Task: estimate the r2SCAN+rVV10 result for the 180° domain wall on (100) in polar orthorhombic (Pca21) HfO2 (with the tetragonal pattern kept and the polar layers shifted by half a cell, strained across the polar axis by -1.5% along a and 0% along b).
Answer: mean bond length dav of Hf away from the domain wall 2.136 Å, d_mean(Hf) at the domain wall 2.144 Å and Hf mean bond length (moving domain wall, transition state) 2.148 Å

Task: estimate the r2SCAN+rVV10 result for the (110) 180° domain wall in orthorhombic Pca21 Hf0.5Zr0.5O2 (with the tetragonal pattern reversed and the polar layers in register, cations ordered in planes that alternate along c).
Answer: mean bond length dav of Hf away from the domain wall 2.144 Å, mean bond length dav of Zr away from the domain wall 2.160 Å, d_mean(Zr) at the domain wall 2.161 Å, d_mean(Hf) at the domain wall 2.144 Å, Hf mean bond length (moving domain wall, transition state) 2.139 Å and Zr mean bond length (moving domain wall, transition state) 2.168 Å